Calculated properties

Sc on Si's site in beta-Si3N4 (P63/m) (charge -1) was studied in DFT-HSE06 (remark: its small supercell probably lowers the symmetry), where its radial distance R of the 3 nearest N atoms from Sc equals 1.98 Å, its stretching force constant between scandium and each of its 3 nearest nitrogen atoms equals 14.2 eV/Å², its Sc–N distance (4th nearest N atom) equals 2.00 Å and its Sc–N stretching force constant for the 4th nearest N atom equals 12.7 eV/Å².